Computed values

According to HSE06 band edges on the r²SCAN+rVV10 line-up, a short-circuited Fe(001)/KNbO3(001)/Fe(001) capacitor with a tetragonal P4mm film (17 cation planes thick, ending in KO, bcc Fe strained to fit the film, abrupt single-domain model) (remark: this method missed its lab check; sensitive to the k-mesh; carriers spilled into the film in r2SCAN+rVV10, so barriers and fields reflect a pinned band edge, not the interface) has an electron barrier (interface that the polarization points away from) of 0.60 eV, an electron barrier (interface that the polarization points toward) of -0.25 eV, a hole barrier (interface that the polarization points away from) of 2.31 eV and a hole barrier (interface that the polarization points toward) of 3.16 eV. According to self-consistent HSE06 on r²SCAN+rVV10 geometries, a zero-bias (short-circuit) FE-ZrO2(001) (Pca2_1) capacitor with two SrO-terminated SrVO3(001) contacts (8 cation planes thick, cubic perovskite SrVO3 strained to fit the film, abrupt single-domain model, polarization counted from cubic fluorite) (remark: the same calculation in HSE06 missed its lab check; the electrode is strained by up to 6.3%; sensitive to spin; a hybrid is unreliable in the metal) has an electron barrier (interface that the polarization points away from) of 1.64 eV, an electron barrier (interface that the polarization points toward) of 2.37 eV, a hole barrier (interface that the polarization points away from) of 3.90 eV and a hole barrier (interface that the polarization points toward) of 3.17 eV. According to HSE06 band edges on the r²SCAN+rVV10 line-up, a wurtzite-phase GaN(0001) capacitor with NbO2-terminated SrNbO3(001) top and bottom electrodes shorted together (8 cation planes thick, cubic perovskite SrNbO3 strained to fit the film, single domain) (remark: this method missed its lab check; an interface reacted; sensitive to the k-mesh; in GaN, electron barriers came out too high and hole barriers too low) has an electron barrier (interface that the polarization points away from) of 1.07 eV, an electron barrier (interface that the polarization points toward) of 1.26 eV, a hole barrier (interface that the polarization points away from) of 2.19 eV and a hole barrier (interface that the polarization points toward) of 2.00 eV. At the r²SCAN+rVV10 level, an orthorhombic (Pca2_1) Hf0.5Zr0.5O2(001) ferroelectric capacitor with Ti-terminated TiN(111) electrodes at zero bias (8 cation planes thick, ordered alloy, rock-salt TiN strained to fit the film, abrupt single-domain model, polarization counted from cubic fluorite, with Nb in place of the metal of the electrode's first plane at its top interface, polarized toward the top interface) (remark: the same calculation in HSE06 missed its lab check) shows an electron barrier (interface that the polarization points away from) of 1.02 eV, an electron barrier (interface that the polarization points toward) of 1.83 eV, a hole barrier (interface that the polarization points away from) of 3.60 eV and a hole barrier (interface that the polarization points toward) of 2.80 eV. At the HSE06 band edges on the r²SCAN+rVV10 line-up level, a shorted capacitor of polar (Pca21) Hf0.5Zr0.5O2 (001) between W(110) electrodes (8 cation planes thick, ordered alloy, bcc W strained to fit the film, abrupt single-domain model, polarization counted from cubic fluorite, with Sr in place of all the outermost cations and 1 O removed for each outermost cation at its top interface, polarized away from the top interface) (remark: this method missed its lab check) shows an electron barrier (interface that the polarization points away from) of 1.44 eV, an electron barrier (interface that the polarization points toward) of 2.50 eV, a hole barrier (interface that the polarization points away from) of 4.34 eV and a hole barrier (interface that the polarization points toward) of 3.28 eV. According to r²SCAN+rVV10, a shorted metal-ferroelectric-metal structure of Pca2_1 Hf0.5Zr0.5O2(001) with Mo(110) as top and bottom electrodes (8 cation planes thick, ordered alloy, bcc Mo strained to fit the film, abrupt single-domain model, polarization counted from cubic fluorite, with Zn in place of all the outermost cations and 1 O removed for each outermost cation at its top interface, polarized away from the top interface) (remark: the same calculation in HSE06 missed its lab check) has an electron barrier (interface that the polarization points away from) of 2.40 eV, an electron barrier (interface that the polarization points toward) of 1.38 eV, a hole barrier (interface that the polarization points away from) of 2.23 eV and a hole barrier (interface that the polarization points toward) of 3.25 eV. According to RPBE on r²SCAN+rVV10 geometries, a short-circuited Rh(001)/PbZr0.5Ti0.5O3(001)/Rh(001) capacitor with a tetragonal P4mm film (17 cation planes thick, ending in PbO, ordered alloy, fcc Rh strained to fit the film, single domain) (remark: the same calculation in HSE06 missed its lab check; the electrode is strained by up to 6.0%; an interface reacted) has an electron barrier (interface that the polarization points away from) of 1.05 eV, an electron barrier (interface that the polarization points toward) of 1.07 eV, a hole barrier (interface that the polarization points away from) of 1.43 eV and a hole barrier (interface that the polarization points toward) of 1.42 eV. According to r²SCAN+rVV10, a short-circuited TiN(001)/PbZr0.5Ti0.5O3(001)/TiN(001) heterostructure with PbZr0.5Ti0.5O3 in the tetragonal P4mm phase (17 cation planes thick, ending in PbO, ordered alloy, rock-salt TiN strained to fit the film, abrupt single-domain model) (remark: the same calculation in HSE06 missed its lab check; the electrode is strained by up to 5.5%; sensitive to spin; a band edge is near the Fermi level in r2SCAN+rVV10, so carriers may spill into the film; electrons in the film probably pin an interface's barrier) has an electron barrier (interface that the polarization points away from) of 0.04 eV, an electron barrier (interface that the polarization points toward) of 0.65 eV, a hole barrier (interface that the polarization points away from) of 2.76 eV and a hole barrier (interface that the polarization points toward) of 2.15 eV.